HSE06+D3(BJ) predicts that Bi2Sb2SeTe5 (space group C2/m) (remark: doubtful: it includes the strain energy of another functional's geometry) has an alloy formation enthalpy from the C2/m parent compounds Sb4SeTe5 and Bi4SeTe5 of 7.519 meV per atom.
HSE06+D3(BJ) gives Bi3SbSeTe5 (space group Cm) (remark: doubtful: it includes the strain energy of another functional's geometry) an alloy formation enthalpy from the C2/m parent compounds Sb4SeTe5 and Bi4SeTe5 of 3.985 meV per atom.